First-principles data

Compound & System & Functional & Remark & Initial-state Zn 1s core-level binding energy shift relative to the Zn average in the defect-free film [eV] & Zn 1s binding energy shift in the initial-state approximation, relative to the same atom without the defect [eV] \\
\hline
amorphous In-Ga-Zn-O (In:Ga:Zn = 5:1:6) & Zn atom (bonded to 4 O; 2.62 Å from the defect) at interstitial H (charge -1; as a hydroxyl; nearest metals Ga at 2.4 Å, In at 2.5 Å, Ga at 2.5 Å, Zn at 2.6 Å and Zn at 2.6 Å) & DFT (r2SCAN) & not checked against measurements; a learned potential made the glass; it may ionize in a larger cell; metals trap two of the electrons, and in HSE06 such forms are almost never as stable as charge +1; includes a lasting rearrangement of the glass; without the cell's charged background, about 0.2 eV higher per unit of positive charge; with the core hole its sign may differ & 0.04 & 0.10 \\
amorphous In-Zn-O with In:Zn = 1:3 & Zn atom (neighbours O at 2.03, 2.04, 2.18 and 2.44 Å; H at 1.63 Å; nearest metal Zn at 3.00 Å; 1.63 Å from the defect) at two interstitial H from a split H2 (charge 0; as one H on metal and a hydroxyl; the metals nearest to either H are Zn at 1.6 Å, Zn at 2.3 Å, Zn at 2.4 Å, Zn at 2.4 Å and Zn at 2.6 Å) & DFT (r2SCAN) & not checked against measurements; a learned potential made the glass; with the core hole its sign may differ & 0.41 & -0.04 \\
amorphous In-Zn-O with In:Zn = 1:5 & Zn atom (with a share of the trapped electrons; neighbours O at 1.98, 2.05 and 2.12 Å; nearest metal Zn at 2.37 Å; 2.39 Å from the defect) at interstitial H (charge -1; as a hydroxyl; nearest metals Zn at 2.4 Å, Zn at 2.5 Å, Zn at 2.7 Å, Zn at 2.8 Å and Zn at 2.8 Å) & DFT (r2SCAN) & not checked against measurements; a learned potential made the glass; it may ionize in a larger cell; metals trap two of the electrons, and in HSE06 such forms are almost never as stable as charge +1; without the cell's charged background, about 0.2 eV higher per unit of positive charge; with the core hole its sign may differ & 0.70 & 0.19 \\
amorphous Ga-Zn-O with Ga:Zn = 1:5 & Zn atom (neighbours O at 1.91, 2.02 and 2.03 Å; H at 1.70 Å; nearest metal Zn at 2.79 Å; 1.7 Å from the defect) at an O vacancy holding two H (charge 0; as two H on metals; the missing O was bonded to 1 Ga and 3 Zn; nearest metals Ga at 1.8 Å, Zn at 2.0 Å, Zn at 2.7 Å, Zn at 2.8 Å and Zn at 3.1 Å) & DFT (r2SCAN) & not checked against measurements; a learned potential made the glass; with the core hole its sign may differ & 0.43 & 0.29 \\
a-InGaZnO4 (cooling rate 3 K/ps) & Zn atom (bonded to 5 O; 3.99 Å from the defect) at an O vacancy (charge +2; the missing O was bonded to 2 Ga and 2 Zn; nearest metals Ga at 2.1 Å, Zn at 2.2 Å, Zn at 2.3 Å, Ga at 2.4 Å and In at 3.4 Å) & DFT (r2SCAN) & not checked against measurements; a learned potential made the glass; without the cell's charged background, about 0.2 eV higher per unit of positive charge; with the core hole its sign may differ & 0.13 & 0.28 \\
amorphous Ga-Zn oxide (Ga:Zn = 1:2) & Zn atom (bonded to 4 O; 3.63 Å from the defect) at an O vacancy holding two H (charge +2; as one H on metal and a hydroxyl; the missing O was bonded to 2 Ga and 1 Zn; nearest metals Ga at 1.9 Å, Ga at 1.9 Å, Ga at 2.9 Å, Zn at 3.0 Å and Zn at 3.3 Å) & DFT (r2SCAN) & not checked against measurements; a learned potential made the glass; without the cell's charged background, about 0.2 eV higher per unit of positive charge; with the core hole its sign may differ & 0.10 & 0.12 \\
amorphous In-Ga-Zn-O (In:Ga:Zn = 1:3:6) & Zn atom (with a share of the trapped electrons; neighbours O at 1.98, 2.04 and 2.18 Å; nearest metal Ga at 2.61 Å; 1.67 Å from the defect) at an O vacancy (charge 0; the missing O was bonded to 1 Ga and 3 Zn; nearest metals Ga at 1.6 Å, Zn at 1.7 Å, Zn at 1.8 Å, Zn at 2.7 Å and Zn at 3.0 Å) & DFT (r2SCAN) & not checked against measurements; a learned potential made the glass; with the core hole its sign may differ & 0.90 & 0.80 \\
amorphous In-Zn-O with In:Zn = 1:2 & Zn atom (bonded to 4 O and 1 H; to 4 O without the defect; 1.69 Å from the defect) at interstitial H (charge -1; as H on metal; nearest metals Zn at 1.6 Å, Zn at 1.7 Å, Zn at 3.2 Å, Zn at 3.2 Å and Zn at 3.2 Å) & DFT (r2SCAN) & not checked against measurements; a learned potential made the glass; usually not the lowest form at this charge; without the cell's charged background, about 0.2 eV higher per unit of positive charge; with the core hole its sign may differ & 0.17 & 0.00 \\
amorphous In-Ga-Zn-O (In:Ga:Zn = 1:1:2) & Zn atom (bonded to 3 O; to 4 O without the defect; 2.51 Å from the defect) at an O vacancy holding one H (charge -1; as H on metal; the missing O was bonded to 1 In and 3 Zn; nearest metals Zn at 1.7 Å, In at 1.8 Å, Zn at 2.2 Å, Zn at 2.5 Å and Zn at 3.5 Å) & DFT (r2SCAN) & not checked against measurements; a learned potential made the glass; it may ionize in a larger cell; metals trap two of the electrons, and in HSE06 such forms are almost never as stable as charge +1; without the cell's charged background, about 0.2 eV higher per unit of positive charge; with the core hole its sign may differ & 0.78 & 0.68 \\
amorphous Ga-Zn-O with Ga:Zn = 1:1 & Zn atom (neighbours O at 1.95, 1.98, 2.06, 2.10 and 2.44 Å; nearest metal Zn at 2.98 Å; 3.72 Å from the defect) at interstitial H (charge +1; as a hydroxyl; nearest metals Ga at 2.4 Å, Ga at 2.5 Å, Ga at 2.6 Å, Zn at 2.9 Å and Zn at 3.1 Å) & DFT (r2SCAN) & not checked against measurements; a learned potential made the glass; includes a lasting rearrangement of the glass; without the cell's charged background, about 0.2 eV higher per unit of positive charge; with the core hole its sign may differ & -0.06 & 0.17 \\
amorphous In-Ga-Zn-O (In:Ga:Zn = 2:1:3) & Zn atom (bonded to 4 O; 3.72 Å from the defect) at an O vacancy holding two H (charge +2; as one H on metal and a hydroxyl; the missing O was bonded to 2 In and 2 Zn; nearest metals In at 2.1 Å, In at 2.2 Å, Zn at 2.6 Å, Zn at 3.1 Å and Zn at 3.2 Å) & DFT (r2SCAN) & not checked against measurements; a learned potential made the glass; without the cell's charged background, about 0.2 eV higher per unit of positive charge; with the core hole its sign may differ & 0.23 & 0.31 \\
amorphous In-Ga-Zn oxide (In:Ga:Zn = 3:1:1) & Zn atom (bonded to 4 O; 3.38 Å from the defect) at an O vacancy (charge +2; the missing O was bonded to 2 In and 1 Ga; nearest metals Ga at 1.7 Å, In at 2.1 Å, In at 2.3 Å, In at 3.2 Å and Ga at 3.3 Å) & DFT (r2SCAN) & not checked against measurements; a learned potential made the glass; without the cell's charged background, about 0.2 eV higher per unit of positive charge; with the core hole its sign may differ & -0.49 & -0.01 \\
amorphous Ga-Zn-O with Ga:Zn = 2:1 & Zn atom (bonded to 4 O; 4.00 Å from the defect) at an O vacancy with one H 2.3 Å away (charge -1; as H on metal; the missing O was bonded to 2 Ga and 1 Zn; the metals nearest to the vacant site are Zn at 1.2 Å, Ga at 1.7 Å, Ga at 2.5 Å, Ga at 3.0 Å and Ga at 3.1 Å) & DFT (r2SCAN) & not checked against measurements; a learned potential made the glass; metals trap two of the electrons; without the cell's charged background, about 0.2 eV higher per unit of positive charge; with the core hole its sign may differ & 0.53 & 0.10 \\
amorphous In-Ga-Zn-O (In:Ga:Zn = 1:3:2) & Zn atom (neighbours O at 2.02, 2.03, 2.03 and 2.17 Å; H at 1.83 Å; nearest metal Zn at 2.96 Å; 1.83 Å from the defect) at interstitial H (charge -1; as H on metal; nearest metals Zn at 1.8 Å, In at 2.0 Å, Zn at 2.6 Å, Ga at 2.8 Å and Ga at 2.9 Å) & DFT (r2SCAN) & not checked against measurements; a learned potential made the glass; usually not the lowest form at this charge; without the cell's charged background, about 0.2 eV higher per unit of positive charge; with the core hole its sign may differ & 0.16 & -0.18 \\